compound; space group; theory; remark; energy of mixing from ScIr and AlIr in the Pm-3m structure [meV/atom]
Sc3AlIr4; Im-3m; TPSS; doubtful: it includes the strain energy of another functional's geometry; 6.794